Calculated properties

1. rhombohedral InSbO3 (11-20) surface (R3m), 8.9 Å thick film: HSE06 ionization potential 7.77 eV
2. Mg2SeI2, 2D sheet: PBEsol ionization potential 6.11 eV